Computed values

With r²SCAN-D4/SMD//B3LYP-D4 with 12 explicit outer waters, we obtain for the aqueous half-reaction [TiCl2(H2O)4]²⁺ + e⁻ ⇌ [TiCl2(H2O)4]⁺ (remark: the method's mean absolute error on like measurements is 0.30 V) a standard half-cell reduction potential versus SHE of 0.26 V.
With PBE0-D3(BJ)/SMD//B3LYP-D4 with 12 explicit outer waters, we obtain for the aqueous half-reaction [CrO3F]⁻ + 2 H2O + 3 H⁺ + 3 e⁻ ⇌ [CrF(OH)3(H2O)2]⁻ (remark: the method's mean absolute error on like measurements is 0.19 V) a standard half-cell reduction potential versus SHE of 1.32 V.
Calculations on the aqueous half-reaction [Sb(OH)5(H2O)] + 2 H⁺ + 2 e⁻ ⇌ [Sb(OH)3] + 3 H2O with ωB97M-V/SMD//B3LYP-D4 with no outer waters (remark: this method missed its lab check; the method's mean absolute error on like measurements is 0.49 V) yield a standard half-cell reduction potential versus SHE of 0.81 V.
With PBE0-D3(BJ)/SMD//B3LYP-D4 with no outer waters and a literature proton hydration energy, we obtain for the aqueous half-reaction [Cu(C5H7NO4)(H2O)3] + e⁻ ⇌ [Cu(C5H7NO4)(H2O)]⁻ + 2 H2O (ligand, in any protonation state: L-glutamate) (remark: the same calculation in ωB97M-V/SMD missed its lab check; the method's mean absolute error on like measurements is 0.38 V) a standard half-cell reduction potential versus SHE of -0.06 V.
With PBE0-D3(BJ)/SMD//B3LYP-D4 with 12 explicit outer waters, we obtain for the aqueous half-reaction [VOCl(OH)(H2O)3]⁺ + e⁻ ⇌ [VOCl(OH)(H2O)2] + H2O (remark: the method's mean absolute error on like measurements is 0.19 V) a standard half-cell reduction potential versus SHE of 1.42 V.
Calculations on the redox pair [MnF₂(H₂O)₄]⁺/[MnF₂(H₂O)₄]⁰ (aqueous, n = 1) with r²SCAN-D4/SMD//B3LYP-D4 with 12 explicit outer waters (remark: the method's mean absolute error on like measurements is 0.30 V) yield a standard half-cell reduction potential versus SHE of 0.51 V.
With PBE0-D3(BJ)/SMD//B3LYP-D4 with no outer waters and a literature proton hydration energy, we obtain for the aqueous half-reaction [Co(C6H5N3)(H2O)5]³⁺ + e⁻ ⇌ [Co(C6H5N3)(H2O)5]²⁺ (ligand, in any protonation state: benzotriazole) (remark: the same calculation in ωB97M-V/SMD missed its lab check; the method's mean absolute error on like measurements is 0.38 V) a standard half-cell reduction potential versus SHE of 2.62 V.
With ωB97M-V/SMD//B3LYP-D4 with 12 explicit outer waters plus a DLPNO-CCSD(T) correction found without them, we obtain for the aqueous half-reaction [SnF(OH)3(H2O)2] + 2 H⁺ + 2 e⁻ ⇌ [SnF(OH)(H2O)2] + 2 H2O (remark: the method's mean absolute error on like measurements is 0.09 V) a standard half-cell reduction potential versus SHE of 0.10 V.
With LC-ωPBE-D3(BJ)/SMD//B3LYP-D4 with no outer waters, we obtain for the aqueous half-reaction [MoO2Cl2(H2O)2] + H⁺ + e⁻ ⇌ [MoOCl2(OH)(H2O)2] (remark: the same calculation in ωB97M-V/SMD missed its lab check; the method's mean absolute error on like measurements is 0.44 V) a standard half-cell reduction potential versus SHE of 0.61 V.
With PBE0-D3(BJ)/SMD//B3LYP-D4 with no outer waters and a literature proton hydration energy, we obtain for the aqueous half-reaction [Ce(OH)3(H2O)4]⁺ + e⁻ ⇌ [Ce(OH)3(H2O)3] + H2O (remark: the same calculation in ωB97M-V/SMD missed its lab check; the method's mean absolute error on like measurements is 0.38 V) a standard half-cell reduction potential versus SHE of 0.48 V.
With ωB97M-V/SMD//B3LYP-D4 with 12 explicit outer waters, we obtain for the aqueous half-reaction [Cr(OH)2(H2O)4]⁺ + e⁻ ⇌ [Cr(OH)2(H2O)2] + 2 H2O (remark: the method's mean absolute error on like measurements is 0.19 V) a standard half-cell reduction potential versus SHE of -0.82 V.
With PBE0-D3(BJ)/SMD//B3LYP-D4 with 12 explicit outer waters, we obtain for the aqueous half-reaction [Pd(OH)4(H2O)2] + 2 H⁺ + 2 e⁻ ⇌ [Pd(OH)2(H2O)2] + 2 H2O (remark: the method's mean absolute error on like measurements is 0.19 V) a standard half-cell reduction potential versus SHE of 1.53 V.
Calculations on the aqueous ([Pd(OH)₅(H₂O)]⁻ + 2 H⁺)/([Pd(OH)₃(H₂O)]⁻ + 2 H₂O) half-cell (n = 2) with r²SCAN-D4/SMD//B3LYP-D4 with 12 explicit outer waters (remark: the method's mean absolute error on like measurements is 0.30 V) yield a standard half-cell reduction potential versus SHE of 1.00 V.
With ωB97M-V/C-PCM//B3LYP-D4 with no outer waters and a literature proton hydration energy, we obtain for the aqueous half-reaction [WO2(OH)2(H2O)2] + e⁻ ⇌ [WO(OH)4(H2O)]⁻ (remark: the same calculation in ωB97M-V/SMD missed its lab check) a standard half-cell reduction potential versus SHE of -0.60 V.
Calculations on the redox pair [VF₂(H₂O)₄]⁺/[VF₂(H₂O)₄]⁰ (aqueous, n = 1) with PBE0-D3(BJ)/SMD//B3LYP-D4 with no outer waters and a literature proton hydration energy (remark: the same calculation in ωB97M-V/SMD missed its lab check; the method's mean absolute error on like measurements is 0.38 V) yield a standard half-cell reduction potential versus SHE of -0.89 V.
With LC-ωPBE-D3(BJ)/SMD//B3LYP-D4 with no outer waters, we obtain for the aqueous half-reaction [Mo(OH)4(H2O)2] + H⁺ + e⁻ ⇌ [Mo(OH)3(H2O)3] (remark: the same calculation in ωB97M-V/SMD missed its lab check; the method's mean absolute error on like measurements is 0.44 V) a standard half-cell reduction potential versus SHE of -0.35 V.
With ωB97M-V/SMD//B3LYP-D4 with no outer waters and a literature proton hydration energy, we obtain for the aqueous half-reaction [Cu(CO3)(H2O)4] + e⁻ ⇌ [Cu(CO3)(H2O)2]⁻ + 2 H2O (ligand, in any protonation state: carbonate) (remark: this method missed its lab check; the method's mean absolute error on like measurements is 0.49 V) a standard half-cell reduction potential versus SHE of 0.15 V.
Calculations on the aqueous half-reaction [Cu(CH4N2O)(H2O)5]²⁺ + e⁻ ⇌ [Cu(CH4N2O)(H2O)2]⁺ + 3 H2O (ligand, in any protonation state: urea) with ωB97M-V/C-PCM//B3LYP-D4 with no outer waters and a literature proton hydration energy (remark: the same calculation in ωB97M-V/SMD missed its lab check) yield a standard half-cell reduction potential versus SHE of 0.80 V.
Calculations on the aqueous half-reaction [MoF(OH)3(H2O)2] + e⁻ ⇌ [MoF(OH)3(H2O)2]⁻ with ωB97M-V/C-PCM//B3LYP-D4 with no outer waters and a literature proton hydration energy (remark: the same calculation in ωB97M-V/SMD missed its lab check) yield a standard half-cell reduction potential versus SHE of -1.01 V.
With r²SCAN-D4/SMD//B3LYP-D4 with 12 explicit outer waters, we obtain for the aqueous half-reaction [Co(C5H7O2)(H2O)4]²⁺ + e⁻ ⇌ [Co(C5H7O2)(H2O)4]⁺ (ligand, in any protonation state: acetylacetonate) (remark: the method's mean absolute error on like measurements is 0.30 V; a ligand is largely a radical, so the oxidation state is only formal) a standard half-cell reduction potential versus SHE of 1.23 V.
Calculations on the aqueous half-reaction [Fe(C2H3N3)(H2O)5]³⁺ + e⁻ ⇌ [Fe(C2H3N3)(H2O)5]²⁺ (ligand, in any protonation state: 1,2,4-triazole) with LC-ωPBE-D3(BJ)/SMD//B3LYP-D4 with no outer waters and a literature proton hydration energy (remark: the same calculation in ωB97M-V/SMD missed its lab check; the method's mean absolute error on like measurements is 0.44 V) yield a standard half-cell reduction potential versus SHE of 1.94 V.
With ωB97M-V/SMD//B3LYP-D4 with no outer waters and a literature proton hydration energy, we obtain for the aqueous half-reaction [Ru(C5H7O2)(H2O)4]²⁺ + e⁻ ⇌ [Ru(C5H7O2)(H2O)4]⁺ (ligand, in any protonation state: acetylacetonate) (remark: this method missed its lab check; the method's mean absolute error on like measurements is 0.49 V; a structure keeps a stray imaginary mode) a standard half-cell reduction potential versus SHE of 0.50 V.
Calculations on the aqueous half-reaction [AsO3(OH)]²⁻ + 2 H⁺ + 2 e⁻ ⇌ [AsO2(OH)]²⁻ + H2O with ωB97M-V/C-PCM//B3LYP-D4 with no outer waters (remark: the same calculation in ωB97M-V/SMD missed its lab check) yield a standard half-cell reduction potential versus SHE of 0.03 V.
With r²SCAN-D4/SMD//B3LYP-D4 with 12 explicit outer waters, we obtain for the aqueous half-reaction [CrCl2(H2O)4]⁺ + e⁻ ⇌ [CrCl2(H2O)3] + H2O (remark: the method's mean absolute error on like measurements is 0.30 V) a standard half-cell reduction potential versus SHE of -0.77 V.